Computed values

Calculations on PtPdSr6Ba4 (space group No. 47) with DFT-PBEsol yield an a-axis length of 4.399 Å, a b-axis lattice constant of 5.943 Å, a unit cell dimension c of 21.83 Å, a ρ of 4.006 g cm⁻³ and a mean NN distance of 3.418 Å.

With DFT-r2SCAN, we obtain for In5AsSb4 (space group R-3m) (at 4 GPa) a N(E) within ~0.2 eV of EF of 0.564 states/eV per atom.

With DFT-HSE06, we obtain for Fe2Bi3ScO9 (space group No. 12) a magnetization M of 0.67 Bohr magnetons per atom.

Calculations on In2Pt2Mg3 (space group No. 166) with DFT-r2SCAN yield a c33 of 151.8 GPa, a c44 of 27.70 GPa, a ν_VRH of 0.364, a polycrystalline P-wave velocity of 3.969 km/s, a vt (polycrystal) of 1.836 km/s and a Debye temperature derived from elastic moduli of 230.0 K.

With DFT (LDA), we obtain for HfSe2 (space group No. 194) a N(E) within ~0.2 eV of EF of 0.231 states/eV per atom and an energy difference ΔE with respect to the Pnma phase of 19.34 meV/atom.

Calculations on RuCoSi (space group P4/nmm) with DFT-PBEsol yield an enthalpy of formation of -0.41 eV per atom.

Calculations on Al6Te2Se3S (space group No. 156) (+2% biaxial strain in the (0001) plane) with r2SCAN+D3(BJ) yield a reciprocal of the direction-averaged inverse hole effective mass of 0.489 mₑ, an E_strain of 7.126 meV/atom and a mean in-plane normal stress in the tension-positive convention of 2.131 GPa.

Calculations on Pd5Cu3 (space group I4mm) with PET-MAD-S 1.6 (machine-learned potential) yield a Voigt–Reuss–Hill shear modulus of 55.74 GPa, a VRH Young's modulus of 149.7 GPa, a c11 of 212.6 GPa, a c12 of 126.7 GPa, a c13 of 139.4 GPa and a c33 of 189.6 GPa.